{"compound": "interstitial Cl at the WSi2(110)/Si(111) interface", "system": "impurity sheet density 1.95×10¹⁴ cm⁻²", "method": "HSE", "remark": "another sort of site lies lower; the contact is strongly strained; a lone dopant may differ; an idealized interface; the same calculation in r2SCAN failed its lab check", "relative energy of an interstitial in bulk silicon (main interface site as zero) [eV]": 2.16, "dopant energy on the Si lattice site in the second Si atomic layer from the interface, relative to the primary interface site [eV]": -0.63, "E_rel of the interface interstitial vs. the main interface site [eV]": 0.00, "energy of the interstitial configuration in the interior of the WSi2 layer, measured from the primary interface site [eV]": 9.44}